Calculated properties

| crystal | space group | case | functional | remark | result |
|---|---|---|---|---|---|
| amorphous InGaZnO4 | - | In atom (bonded to 5 O; to 6 O without the defect; 2.72 Å from the defect) at interstitial H (charge +1; as a hydroxyl; nearest metals Ga at 2.4 Å, Zn at 2.5 Å, In at 2.7 Å, Ga at 2.8 Å and In at 3.1 Å) | DFT-r2SCAN | such values missed their lab check, which had only other elements; a learned potential made the glass; the sign means little, as η is near 1 | C_Q(¹¹⁵In) -373 MHz; EFG asymmetry parameter η 0.95 |
| gaseous RuO2Cl2 | - | name: dichlorodioxoruthenium | B2GP-PLYP-D3(BJ)//ωB97X-D3(BJ) | not checked against measurements | vertical first electron affinity 2.47 eV; adiabatic electron affinity 3.01 eV; anion vertical detachment energy 2.94 eV |
| hydroxylated monoclinic ZrO2(-111), with 4.5 bridging OH per nm² | - | reaction O-H* + Ru(tmm)(CO)3 → O-Ru(CO)3(tmm·H)* (Ru(tmm)(CO)3 = tricarbonyl(trimethylenemethane)ruthenium) at a full inhibitor layer of butanethiol (bound by BuSH + OH* → C4H9S* + H2O; 3.0 per nm²), less one molecule per cell,, 1.33 nm² cell | r2SCAN+rVV10 | not checked against measurements; an unconfirmed saddle | transition-state level, with the zero of energy at the separated reactants 0.64 eV; activation barrier relative to the adsorbed state 1.60 eV; TS energy on the inhibited surface relative to that on the uninhibited surface, each at its best site 0.41 eV |
| organosilicate glass (SiCOH) with CH3/Si = 1 (Si22C22O33H66 model) | - | reaction Si-O + HCl → Si-Cl + H-O of one molecule with one Si-O bond, at one 1.65 Å bond picked for a low product, with the attacked Si bonded to 3 O and 1 C, and the leaving O to 2 Si at an angle of 128° to the bond | rev-vdW-DF2 on r2SCAN+rVV10 geometries | barely checked against measurements; the glass is a bond-switching model; probably about 0.2 eV too low, to judge by coupled cluster on molecules | transition-state energy relative to the gas-phase molecule and pristine glass 1.00 eV; activation energy Ea from the lowest-energy pre-reaction state at the bond 1.16 eV |
| 4H-SiC | P63mc | vacancy of Si next to interstitial H, 4H polytype, charge -1, spin 1, on the hexagonal site of Si, about C3v symmetry, nucleus: C with 4 Si at 1.88 to 1.90 Å, 2.97 Å from the atom with the most spin, mean of 3 alike | DD-PBE0 on HSE06 geometries | - | ¹³C isotropic hyperfine parameter a_iso 4.51 MHz; ¹³C anisotropic hyperfine parameter b (A∥ = a + 2b) 1.34 MHz; local spin population from Voronoi analysis 0.023 electrons |
| (0001) face of β-Si3N4 bearing 6.0 NH2 and 6.0 NH per 100 Å² | - | reaction N-SiH2(NEt2)* + N → N-SiH(NEt2)* + NH (hydrogen abstraction by a radical; following N-H* + SiH2(NEt2)2 → N-SiH2(NEt2)* + HNEt2; the grafted Si is bonded to one NH of the surface), 1.50 nm² cell | transition-state theory on rev-vdW-DF2//r2SCAN+rVV10 | not checked against measurements; the products lie above the transition state | base-10 log of the elementary-step rate constant, in s⁻¹, from the adsorbed initial state at 100 °C 11.3; base-10 log of the elementary-step rate constant, in s⁻¹, from the adsorbed initial state at 200 °C 11.6; base-10 log of the elementary-step rate constant, in s⁻¹, from the adsorbed initial state at 300 °C 11.7 |
| reaction RhCp(CO)2* → RhCp(CO)* + CO* on Rh(211) | - | - | r2SCAN+rVV10//rev-vdW-DF2 | the same calculation in rev-vdW-DF2 missed its lab check; a lower path, on which other bonds change too, may exist; the barrier may be far too high, as the path may not begin at the reactant's lowest pose; it probably has a faster way to split; the slab's lower magnetic state isn't used | transition-state level on the energy profile, with the gas-phase reactant as zero -4.67 eV |
| hexafluorobutadiene adsorbed on Si(100)-(2×1), with one NH2 and one H on each dimer, and every NH2 on the same side of the row | - | coverage 0.85 per nm², reacted: C4H4N2F6 (with H4N2 from the surface, on Si) | HSE06-D3//r2SCAN+rVV10 | not checked against measurements; other products may be lower | reactive adsorption energy from the gas (negative if exothermic) -1.10 eV |
| 2H-MoTe2 | P63/mmc, hexagonal | N_Te, in the growth that favours it most, with chemical potentials relative to the elements of -1.03 eV for N and -0.35 eV for Te | r2SCAN+rVV10 with HSE06 band edges | not checked against measurements | formation energy (charge 0, Fermi level at VBM) 1.88 eV; formation energy (charge -1, Fermi level at VBM) 2.23 eV; formation energy for EF in the middle of the band gap 1.63 eV |
| adsorbed AlCl on the Al/Sc-terminated (111) surface of Al3Sc | - | 1.16 nm² cell | RPBE//rev-vdW-DF2 | not checked against measurements; lies above a mixture of thinner and denser layers in rev-vdW-DF2 | coverage-averaged adsorption energy at 8.6/nm², per adsorbate, negative when stable -1.45 eV |
| borosilicate glass (BSG) with 4 B atoms per 15 Si atoms (Si30B8O72 cell) | - | reaction B-O + H2O → B-OH + H-O of one molecule with one B-O bond, at one 1.36 Å bond picked as typical, with the attacked B bonded to 3 O, and the leaving O to 1 B and 1 Si at an angle of 125° to the bond | r2SCAN+rVV10 | this method missed its lab check on reaction energies; the glass is a bond-switching model | Gibbs energy of reaction ΔrG (25 °C, all partial pressures 1 bar) 0.34 eV; Gibbs energy of reaction ΔrG (400 °C, all partial pressures 1 bar) 0.91 eV; Gibbs energy of reaction ΔrG (900 °C, all partial pressures 1 bar) 1.61 eV |
| reaction [WO4]²⁻ + HF ⇌ [WO3F(OH)]²⁻ in aqueous solution | - | - | PBE0-D3(BJ)/SMD//B3LYP-D4 with no outer waters | not checked against measurements, and ωB97M-V/SMD's mean absolute error on binding constants is 8.1 log units | decadic logarithm of Keq at 25 °C 3.6 |
| Zn-O bond cleavage in Zn(OH)(H2O)2-OZn(OH)(H2O)2 (a cluster model for In, Ga, Zn or Sn oxides such as IGZO or ITO) by aqueous H2SO4 | - | 3 further explicit waters, etchant at 1 mol/L, its parts already together, an alternative to the lowest path found, a path on which the metal first binds the new group | r2SCAN-D4/SMD//B3LYP-D4 | this method missed its lab check; the metal has fewer neighbors than in many solids, so may react far more easily than its film; the metal may hold too few waters; ωB97M-V's barriers on metals are below measured ones; forms with a further bridge, which can be much lower, were left out | Gibbs energy of activation at 25 °C taken as the largest increase from the reactants or any preceding minimum 50.2 kJ/mol |
| scandium-doped GaN, rocksalt phase, doping level 12.5% of cation sites | - | stress-free, one quasi-random Ga42Sc6N48 cell | DFT-r2SCAN | the same calculation in r2SCAN+rVV10 missed its lab check | energy relative to the wurtzite phase 721.2 meV per formula unit |
| gas-phase dissociative ionization e⁻ + GaCl2(OMe) → GaCl(OMe)⁺ + Cl + 2 e⁻ | - | - | r2SCAN-D4//ωB97X-D3(BJ) | not checked against measurements | 0 K thermochemical threshold energy 12.04 eV |
| aqueous cleavage of the Ti-N bond of Ti(NH2)3-NHTi(NH2)3 (a cluster model of a nitrogen-rich nitride of Ti) by HF2⁻ | - | 3 further explicit waters, etchant at 1 mol/L, a path on which the metal first binds the new group | ωB97M-V/SMD//B3LYP-D4 | this method missed its lab check; the metal has fewer neighbors than in many solids, so may react far more easily than its film; the metal may hold too few waters; ωB97M-V's barriers on metals are below measured ones; forms with a further bridge, which can be much lower, were left out | activation free energy at 25 °C (largest rise from the reactants or any earlier minimum, on or off the pathway) 45.5 kJ/mol; log10(k_Eyring/s⁻¹) per bond at 25 °C with 1 mol/L etchant 4.8 |
| O at an interstitial site in amorphous In-Zn oxide (In:Zn = 1:5 at. ratio) | - | at a site where it rests at charge 0 as a peroxide ion, with O bonded to In at 2.19 Å, Zn at 2.32 Å, and O bonded to Zn at 1.99 Å, Zn at 2.02 Å, In at 2.34 Å, Fermi level at the conduction band minimum, against ½O2 | HISS | a learned potential made the glass; not checked against measurements, and a related check on crystals missed; one site in one model; includes a lasting rearrangement of the glass | defect formation energy, q = 0 0.88 eV |
| amorphous In-Ga-Zn-O (In:Ga:Zn = 3:1:1) | - | Ga atom (bonded to 5 O; to 4 O without the defect; 3.87 Å from the defect) at interstitial H (charge -1; as a hydroxyl; nearest metals In at 2.5 Å, In at 2.6 Å, In at 2.7 Å, Zn at 2.8 Å and In at 2.8 Å) | DFT-r2SCAN | not checked against measurements; a learned potential made the glass; metals trap two of the electrons, and in HSE06 such forms are almost never as stable as charge +1; includes a lasting rearrangement of the glass; without the cell's charged background, about 0.2 eV higher per unit of positive charge; with the core hole its sign may differ | Ga 1s XPS binding energy shift (initial-state approximation) referenced to the mean of all Ga sites in the defect-free film -0.09 eV; initial-state contribution to the Ga 1s binding energy shift, referenced to the same atom with no defect present -0.21 eV |
| HCl* + O* → OH* + Cl* on an Al/Rh-terminated RhAl(110) slab | - | - | rev-vdW-DF2 | not checked against measurements | ΔE_rxn (species adsorbed separately) -1.14 eV |
| (0001) face of α-quartz (SiO2), originally adsorbate-free and capped by Si-O-Si bridges, with 3.5 × 10¹⁴ O atoms/cm² each replaced by 2 F | - | reaction O(surface) + 2 HF(g) → 2 F(surface) + H2O(g), 1.44 nm² cell | HSE06//r2SCAN+rVV10 | not checked against measurements; a rebuilt layer, which a real surface needn't reach | mean ΔE_rxn from zero up to this coverage -1.46 eV; average ΔE of reaction over the coverage range from 2.8 per nm² to the present coverage -2.34 eV |
| single-layer SnSe2 stacked on polar single-layer In2S3 with the α-In2Se3 structure | - | 1×1 on 1×1 cells, the polar layer strained to fit, the polar layer's dipole away from SnSe2, which lies on its sixfold side | rev-vdW-DF2 | not checked against measurements | valence-band maximum (VBM) vs. vacuum above the slab -6.165 eV; E_CBM w.r.t. the vacuum above the top surface -5.857 eV |
| CdY2Ge2 | P4/mbm, tetragonal | r2SCAN structure | r2SCAN with spin–orbit coupling + Boltzmann transport with a constant mean free path | not checked against measurements | Δρ⊥/ρ0 (orbital, averaged over three axes, Bλ = 100 T·nm) 2.5 %; Δρ⊥/ρ0 (orbital, averaged over three axes, Bλ = 1000 T·nm) 60 %; longitudinal orbital magnetoresistance Δρ/ρ at Bℓ = 100 T nm, averaged over three axes 0.82 %; longitudinal orbital magnetoresistance Δρ/ρ at Bℓ = 1000 T nm, averaged over three axes 13 % |
| gas-phase dissociative ionization e⁻ + SiCl4(NHMe2) → SiCl4⁺ + HNMe2 + 2 e⁻ | - | - | PBE0-D3(BJ)//ωB97X-D3(BJ) | not checked against measurements | 0 K thermochemical threshold energy 11.39 eV |
| gas-phase dissociative electron attachment e⁻ + nPrOH → CH2CH2OH + CH3⁻ | - | parent molecule: 1-propanol | CCSD(T)//ωB97X-D3(BJ) | not checked against measurements | 0 K thermochemical threshold energy 3.73 eV |